Simulation summary

[PBEsol] HfO4Si [P4/nbm, No. 125], (100)-oriented surface, 7.5 Å thick film: mean NN distance = 1.742 Å, extent of the slab's atomic coordinates along the surface normal = 6.783 Å, shortest interatomic distance d_min = 1.655 Å
[PBEsol] NiPdSi [Amm2, No. 38], (010)-oriented surface, 22.5 Å thick film: mean NN distance = 2.328 Å, extent of the slab's atomic coordinates along the surface normal = 20.47 Å, shortest interatomic distance d_min = 2.231 Å
[r2SCAN] BiGe2SbTe5 [Cm, No. 8], (010)-oriented surface, 6.1 Å thick film: mean NN distance = 2.769 Å, extent of the slab's atomic coordinates along the surface normal = 3.481 Å, shortest interatomic distance d_min = 2.694 Å
[PBEsol] AgAl [R-3m, No. 166], (10-10)-oriented surface, 4.2 Å thick film: mean NN distance = 2.658 Å, extent of the slab's atomic coordinates along the surface normal = 2.476 Å, shortest interatomic distance d_min = 2.655 Å
[PBE] AlCHfNb [P-3m1, No. 164], (11-20)-oriented surface, 8.0 Å thick film: mean NN distance = 2.310 Å, extent of the slab's atomic coordinates along the surface normal = 6.452 Å, shortest interatomic distance d_min = 2.080 Å
[PBE+D3(BJ)] TiSnSe4 [P2/m], sheet, 4 layers: mean NN distance = 2.592 Å, thickness between the outermost atoms = 20.94 Å, mean interlayer distance = 5.924 Å
[PBEsol] body-centered tetragonal indium metal, (001)-oriented surface, 18.0 Å thick film: mean NN distance = 3.278 Å, extent of the slab's atomic coordinates along the surface normal = 15.82 Å
[PBE] Co2Fe2NiPt [P4/mmm, No. 123], (110)-oriented surface, 8.2 Å thick film: mean NN distance = 2.421 Å, extent of the slab's atomic coordinates along the surface normal = 6.427 Å, shortest interatomic distance d_min = 2.367 Å
[PBE] C2SiW [R3m, No. 160], (11-20)-oriented surface, 9.3 Å thick film: mean NN distance = 1.908 Å, extent of the slab's atomic coordinates along the surface normal = 8.082 Å, shortest interatomic distance d_min = 1.811 Å
[r2SCAN+D3(BJ)] GaInS2 [P-3m1, No. 164], freestanding sheet, 2-layer slab: mean NN distance = 2.429 Å, thickness between the outermost atoms = 12.91 Å, mean interlayer distance = 7.897 Å
[PBE] hexagonal tungsten silicide [P6422, No. 181], (0001)-oriented surface, 11.1 Å thick film: mean NN distance = 2.508 Å, extent of the slab's atomic coordinates along the surface normal = 9.008 Å, shortest interatomic distance d_min = 2.441 Å
[PBEsol] HfPdSi [Pnma, No. 62], (010)-oriented surface, 7.7 Å thick film: mean NN distance = 2.515 Å, extent of the slab's atomic coordinates along the surface normal = 6.030 Å, shortest interatomic distance d_min = 2.387 Å
[PBEsol] AgAl4 [R-3m, No. 166], (10-11)-oriented surface, 10.0 Å thick film: mean NN distance = 2.689 Å, extent of the slab's atomic coordinates along the surface normal = 8.842 Å, shortest interatomic distance d_min = 2.659 Å
[PBE] In3NAsSb [P3m1], (11-20) surface, 6.3 Å film: mean NN distance = 2.454 Å, extent of the slab's atomic coordinates along the surface normal = 5.317 Å, shortest interatomic distance d_min = 2.111 Å
[PBE] wurtzite CdS [P63mc], (11-20) surface, 4.2 Å film: mean NN distance = 2.474 Å, extent of the slab's atomic coordinates along the surface normal = 2.409 Å, shortest interatomic distance d_min = 2.474 Å
[PBE] InN2Sc [C2/m, No. 12], (010)-oriented surface, 8.2 Å thick film: mean NN distance = 2.186 Å, extent of the slab's atomic coordinates along the surface normal = 6.585 Å, shortest interatomic distance d_min = 2.039 Å
[PBE] hafnium zirconate [Pc, No. 7], (010)-oriented surface, 10.6 Å thick film: mean NN distance = 2.021 Å, extent of the slab's atomic coordinates along the surface normal = 10.27 Å, shortest interatomic distance d_min = 1.978 Å
[PBEsol] Cd2Te3Zn [Cmc21, No. 36], (110)-oriented surface, 8.8 Å thick film: mean NN distance = 2.657 Å, extent of the slab's atomic coordinates along the surface normal = 8.247 Å, shortest interatomic distance d_min = 2.560 Å
[LDA] CGe2Si [R3m, No. 160], (11-20)-oriented surface, 7.1 Å thick film: mean NN distance = 2.054 Å, extent of the slab's atomic coordinates along the surface normal = 6.601 Å, shortest interatomic distance d_min = 1.912 Å
[PBEsol] B6C3SeS2, sheet: mean NN distance = 1.711 Å, thickness between the outermost atoms = 2.869 Å, unit-cell parameter a = 4.979 Å, average distance between Se and its 3 nearest neighbours = 2.032 Å, average distance between S and its 3 nearest neighbours = 1.867 Å
[PBE] epsilon-iron monosilicide [P213, No. 198], (001)-oriented surface, 4.5 Å thick film (remark: doubtful): mean NN distance = 2.258 Å, extent of the slab's atomic coordinates along the surface normal = 2.862 Å, shortest interatomic distance d_min = 2.257 Å
[PBEsol] Al2As5B3 [R3m, No. 160], (11-20)-oriented surface, 5.4 Å thick film: mean NN distance = 2.076 Å, extent of the slab's atomic coordinates along the surface normal = 4.599 Å, shortest interatomic distance d_min = 1.806 Å
[PBEsol] HfO3Zn [R3c, No. 161], (11-20)-oriented surface, 5.3 Å thick film: mean NN distance = 1.945 Å, extent of the slab's atomic coordinates along the surface normal = 4.516 Å, shortest interatomic distance d_min = 1.830 Å
[PBE] Ge2NiPt [Pmc21, No. 26], (010)-oriented surface, 6.1 Å thick film: mean NN distance = 2.425 Å, extent of the slab's atomic coordinates along the surface normal = 4.623 Å, shortest interatomic distance d_min = 2.414 Å